DFT-HSE06 predicts that InGaO₃ II has a calculated minimum direct band gap of 3.54 eV, a theoretical density of 6.73 g/cc and an energy above the convex hull of competing phases of 10 meV per atom. Experiment gives InGaO3 (β-Ga2O3 type, C2/m) a band gap of 3.3 eV (approximate).